DFT results

Task: estimate the HSE06+D3 result for RuNbO5 (P-1).
Answer: volume 11.2 Å^3/atom

Q: What does a learned potential, quasi-harmonic to first order, on a structure that the potential relaxed and DFT didn't give for In5Al7O18 (P-31m, #162)?
A: The MLIP-predicted c-axis CTE at room temperature is 3.4 ppm/°C.

Task: estimate the r2SCAN+rVV10 result for Sr2Ag2BiAs (Pmmn, #59).
Answer: net spin moment 0.00 μB/atom

Task: estimate the r2SCAN+rVV10 result for MnZrSe3 (P4/nmm, #129).
Answer: crystal density 5.46 g cm⁻³, energy relative to competing phases 247 meV per atom, E_coh 4.58 eV per atom and electronic DOS g(EF) 0.41 per eV per atom

Task: estimate the r2SCAN+rVV10 result for In2SnO5 (P-1, #2) (NSP calculation).
Answer: volume 12.3 Å^3/atom

Task: estimate the r2SCAN result for Sr3Tm2Si5 (P2_1/m, #11).
Answer: volume 25.3 Å^3/atom

Q: What does r2SCAN give for Ba2NiThO6 (Fm-3m, #225)?
A: The volume is 14.4 Å^3/atom.

Task: estimate the r2SCAN result for a (0001)-oriented TiNb4Te2S6 surface (P6_3/mmc, #194) (same facet, different termination).
Answer: surface energy per unit area 0.72 J/m2